- antipolar orthorhombic (Pbca) HfO2 with N on 1.56% of the anion sites and F on 1.56% of the anion sites, stress-free, Hf32O62NF cell: r²SCAN (remark: not checked against measurements) energy relative to the polar Pca21 phase -14.3 meV per formula unit
- Hf0.5Zr0.5O2:Al,F (antipolar Pbca, Al = 6.25% of cations, F = 3.12% of anions), unstressed, disorder represented by a single Hf15Zr15Al2O62F2 quasirandom cell: DFT-LDA (remark: not checked against measurements) energy relative to the polar Pca21 phase -4.2 meV per formula unit
- tetragonal (P42/nmc) HfO2 co-doped with 3.12 at.% Sr and 3.12 at.% W (cation basis), unstressed, disorder represented by a single Hf30SrWO64 quasirandom cell: GGA-PBEsol (remark: the same calculation in r2SCAN+rVV10 missed its lab check; the tetragonal cell is distorted, and is tetragonal only on average) energy relative to the polar Pca21 phase 42.5 meV per formula unit
- Hf0.5Zr0.5O2 with the monoclinic P21/c structure, Ho acceptors on 12.5% of the cation sublattice, O-site vacancies (3.12%) providing charge compensation, unstressed, disorder represented by a single Hf14Zr14Ho4O62 quasirandom cell: DFT-LDA (remark: not checked against measurements) energy relative to the polar Pca21 phase -15.2 meV per formula unit
- lanthanum and phosphorus co-doped HfO2, monoclinic P21/c polymorph, 6.25% and 6.25% of cation sites respectively, unstressed, disorder represented by a single Hf28La2P2O64 quasirandom cell: r²SCAN (remark: not checked against measurements; the polar phase is strongly distorted) energy relative to the polar Pca21 phase -47.0 meV per formula unit